## a-InZnO (In:Zn = 5:1), In atom (bonded to 5 O; 2.65 Å from the defect) at interstitial H (charge -1; as a hydroxyl; nearest metals Zn at 2.2 Å, In at 2.4 Å, In at 2.5 Å, In at 2.7 Å and In at 3.1 Å)
r2SCAN meta-GGA results
remark: such values missed their lab check, which had only other elements; a learned potential made the glass; the structure isn't a minimum in HSE06; it may ionize in a larger cell; metals trap two of the electrons, and in HSE06 such forms are almost never as stable as charge +1; includes a lasting rearrangement of the glass
¹¹⁵In nuclear quadrupole coupling constant (C_Q): 213 MHz
quadrupolar asymmetry: 0.16

## a-InZnO (In:Zn = 2:1), In atom (bonded to 5 O at 2.04 to 2.25 Å), melt-quench model no. 8, without defects
r²SCAN with semicore states results
remark: such values missed their lab check, which had only other elements; a learned potential made the glass
¹¹⁵In nuclear quadrupole coupling constant (C_Q): 238 MHz

## a-InGaO (In:Ga = 2:1), In atom (bonded to 5 O; 3.81 Å from the defect) at interstitial H (charge +1; as a hydroxyl; nearest metals In at 2.6 Å, Ga at 2.6 Å, In at 2.7 Å, In at 2.8 Å and In at 3.5 Å)
LAK on r²SCAN geometries results
remark: such values missed their lab check, which had only other elements; a learned potential made the glass
¹¹⁵In nuclear quadrupole coupling constant (C_Q): -330 MHz

## amorphous phase of In-Ga-Zn-O with 3:2:1 cation stoichiometry, In atom (bonded to 6 O; 3.85 Å from the defect) at an O vacancy (charge 0; the missing O was bonded to 1 Ga and 3 Zn; nearest metals Zn at 1.6 Å, Ga at 1.7 Å, Zn at 2.3 Å, Zn at 2.5 Å and In at 3.2 Å)
HSE06 on r²SCAN geometries results
remark: such values missed their lab check, which had only other elements; a learned potential made the glass
¹¹⁵In nuclear quadrupole coupling constant (C_Q): 189 MHz

## amorphous form of In2O3, In atom (bonded to 5 O; 3.65 Å from the defect) at an O vacancy with one H 2.1 Å away (charge -1; as H on metal; the missing O was bonded to 3 In; the metals nearest to the vacant site are In at 1.6 Å, In at 1.8 Å, In at 2.1 Å, In at 3.6 Å and In at 3.8 Å)
r2SCAN meta-GGA results
remark: such values missed their lab check, which had only other elements; a learned potential made the glass; it may ionize in a larger cell; metals trap two of the electrons, and in HSE06 such forms are almost never as stable as charge +1
¹¹⁵In nuclear quadrupole coupling constant (C_Q): 226 MHz
quadrupolar asymmetry: 0.50